Task: estimate the r2SCAN result for lithium niobate-type magnesium titanate.
Answer: high-frequency dielectric constant ε∞ (r2SCAN) 4.69

Task: estimate the r2SCAN result for LaMg4Cu (P-62m).
Answer: λ⟨ω²⟩ (r2SCAN, with any SOC correction) 104 meV² and logarithmic average phonon frequency ω_log 12.8 meV

Task: estimate the r2SCAN result for the (111) surface of Fe13Zn3 (Amm2).
Answer: surface energy σ 2.19 J/m^2

Task: estimate the r2SCAN result for a (10-1) slab of Pd4Cu5Sb (P-1).
Answer: E_vac − EF 4.61 eV

Task: estimate the r²SCANh result for GeSiS4 (I-4).
Answer: calculated minimum direct energy gap 3.74 eV, calculated band gap including spin-orbit coupling 3.52 eV, ρ_calc 2.73 g cm⁻³ and E_hull (compound itself excluded from the hull) 14 meV per atom

Q: What does Boltzmann equation in r²SCAN give for stannite silver zinc tin sulfide (temperature: 300)?
A: The average κL at room temperature (BTE, r2SCAN) is 1.32 W/m·K, the lattice thermal conductivity along the least conductive direction at room temperature (BTE, r2SCAN) is 0.77 W/m·K, the ratio of κL in the most conductive direction to that in the least conductive at room temperature (Boltzmann transport, r²SCAN) is 2.07, the mean relative spectral width of the phonon modes at room temperature from Boltzmann transport theory at the r²SCAN level is 4.05 % and the r2SCAN BTE coherent share of κ_lat at room temperature is 9.52 %.

Q: What does Meep, on r²SCAN+U with the gap of HSE06 give for Gd3CuO6 (P-1) (gap: HSE06, wavelength: 419, period: 114, width: 34, height: 172)?
A: The wire grid polariser extinction ratio (ER) at 419 nm is 8.1 dB and the transmittance of the wire-grid polarizer at 419 nm is 81 %.

Q: What does r2SCAN give for a (001) slab of Ag2CdO4 (I41/amd)?
A: The valence band maximum below the vacuum level is 6.72 eV.

Task: estimate the r2SCAN result for La4TaN5 (I4/m).
Answer: median-to-maximum ratio of the plasma frequencies along the three principal axes 0.80, flat-surface absorptance averaged over the solar spectrum 62 %, visible light transmittance of a film 200 nm thick 7 %, quasi-static Q_LSPR (−ε1/ε2) at 555 nm 0.00, power reflection coefficient at 555 nm 23 % and ΔR between polarizations at 555 nm 0 points

Task: estimate the r2SCAN result for NdZnSbO (P4/nmm) (remark: 4f levels left out).
Answer: calculated energy gap 0.46 eV

Task: estimate the Boltzmann equation in r²SCAN result for ordered Mg0.2Zn0.8Ag (P4/mmm).
Answer: mean relative phonon linewidth at room temperature (r2SCAN) 10.5 %

Q: What does r2SCAN give for La4Te3 (I-43d)?
A: The magnetic moment per atom is 0.00 μB per atom.

Task: estimate the r2SCAN result for a (111) slab of Fe5Pt (Cmmm).
Answer: surface energy σ 2.40 J/m^2

Task: estimate the perturbation theory (r²SCAN) result for wurtzite-derived magnesium germanium nitride.
Answer: clamped-ion permittivity ε∞ used for AMSET transport calculations 4.6

Q: What does r2SCAN give for Ti6TaRh5 (Immm)?
A: The formation energy per atom is -0.70 eV per atom.

Q: What does r²SCAN+rVV10, quasi-harmonic to first order give for Nb3Se2 (I4/mmm)?
A: The coefficient of linear thermal expansion parallel to c at room temperature from DFT with the r2SCAN functional is 6.8 ppm/°C.